NbV2 (P63/mmc), (10-10) surface, 13.1 Å film / DFT-r2SCAN / density of states within about 0.2 eV of the Fermi energy 1.012 states/eV per atom
ZnCu3Ni4 (I4/mmm), In-for-Zn substitution, 1 in 4 / DFT-r2SCAN / a-axis lattice constant 3.993 Å / c-axis length 11.29 Å / average nearest-neighbor distance at the 8-coordinate dopant site 2.558 Å / volume change per atom 1.906 %